Calculated properties

When orthorhombic ZnSiN2 (Pna21) (under uniaxial strain of +1.5% in the [100] direction, other dimensions fixed) is calculated with PBE, the orientationally averaged effective hole mass (harmonic average) is 1.145 m₀.
When CoNi3Ge2Si2 (Pmm2) (-1.2% [010] uniaxial strain) is calculated with r²SCAN, the theoretical electronic band gap is 0.0 eV.
When Pb2SnO3 (P21/m) is calculated with HSE06@PBE, the theoretical smallest direct gap is 2.571 eV.
When AlB5Sb6 (Amm2) is calculated with PBE+D3(BJ), the E_form is 0.9 eV atom⁻¹.
We ran PET-OMAD-S (machine-learned potential) on TiNbGe2Si2 (F222) and found that its lowest zone-center optical phonon frequency (negative if imaginary) is 132.5 1/cm.
In experiments on SnO2 (P42/mnm), the band gap is 3.6 eV (tetragonal). We ran PBE0 on rutile SnO2 and found that its theoretical smallest direct gap is 3.740 eV.
When a free-standing 2D crystal of VSe2 (+1% equibiaxial in-plane strain) is calculated with r²SCAN (remark: not the ground state; doubtful), the net spin moment is 0.4 μ_B/atom.
We ran r2SCAN+rVV10 on skutterudite BaFe4Sb12 and found that its highest spin moment of any atom is 0.845 μB.
We ran PBE+U on infinite-layer CaFeO2 (P4/mmm) and found that its net spin moment is 1.0 μ_B/atom.
We ran r²SCAN on RhPt2Ni (P3m1) and found that its electronic density of states near the Fermi level (within about 0.2 eV) is 1.110 states/eV per atom, its ⟨vF⟩ is 3.596 10⁵ m/s, its spin polarisation in the vicinity of the Fermi level is -40.79 % and its highest spin moment of any atom is 1.144 μB.
When BiCrO3 (R32) (-2% [0001] uniaxial strain) is calculated with PBEsol, the lowest zone-center optical phonon frequency (negative if imaginary) is 80.62 1/cm.
When PbSi2C2Sn (P3m1) is calculated with rev-vdW-DF2, the V/N is 17 Å³/atom.
When MnFe2Co2Ni7 (P-4m2) is calculated with MEAM (force field), the Hill shear modulus is 85.45 GPa, the E_VRH is 222.7 GPa, the elastic stiffness c11 is 271.1 GPa, the elastic stiffness c12 is 147.2 GPa, the elastic stiffness c13 is 145.7 GPa and the elastic stiffness c33 is 273.7 GPa.
When BaGa2As2 (P21/c) (under biaxial strain of -3% in the (010) plane) is calculated with PBEsol, the average in-plane stress (tensile positive) is -3.042 GPa.
When SrBaHf2O6 (P4/mmm) (under uniaxial strain of -1.5% in the [110] direction, other dimensions fixed) is calculated with LDA, the theoretical smallest direct gap is 3.669 eV.
When ordered In0.5Al0.5Sb (Cm) (under biaxial strain of +0.5% in the (100) plane) is calculated with PBE, the V/N is 26 Å³/atom.
When ZrSnO4 (Cmmm) (under biaxial strain of -2% in the (010) plane) is calculated with PBEsol (remark: doubtful), the strain perpendicular to the (010) plane is 0.681 %.
When Te-I (P = 2 GPa) is calculated with LDA, the lowest zone-center optical phonon frequency (negative if imaginary) is 77.77 1/cm.
Experimentally, LuTaO4 (phase not stated) at ambient pressure has a density of 9.75 g/cm³. When LuTaO4 (P-4m2) (P = 4 GPa) is calculated with PBEsol, the length of lattice vector a is 3.510 Å, the lattice constant c is 5.177 Å, the calculated density is 10.93 g/cm^3, the mean nearest-neighbour (NN) spacing is 2.065 Å and the average nearest-neighbor distance at the 8-coordinate Lu site is 2.250 Å.
We ran r²SCAN on Ga2NAs (Cm) and found that its minimum first-shell distance around Ga is 1.939 Å and its longest Ga–neighbour distance in the first coordination sphere is 2.387 Å.
When Ga4Se3Te3 (C2) is calculated with GLLB-SC, the theoretical smallest direct gap is 1.118 eV.
We ran PBEsol on Pb2SnS2Se (Imm2) (under uniaxial strain of +2% in the [100] direction, other dimensions fixed) (remark: doubtful) and found that its longest Pb–neighbour distance in the first coordination sphere is 3.087 Å.
We ran PET-MAD-S 1.6 (machine-learned potential) on cubic perovskite BaTiO3 (under uniaxial strain of +1% in the [110] direction, other dimensions fixed) and found that its lowest zone-center optical phonon frequency (negative if imaginary) is -237.6 1/cm.
We ran PET-OMat-S (machine-learned potential) on ZrSiCSn (P3m1) (remark: doubtful: the cell's symmetry or starting geometry may have kept it from a lower structure) and found that its elastic stiffness c11 is 130.0 GPa, its elastic stiffness c12 is 63.92 GPa, its elastic stiffness c13 is 50.37 GPa, its elastic stiffness c33 is 245.1 GPa and its elastic stiffness c44 is -42.37 GPa.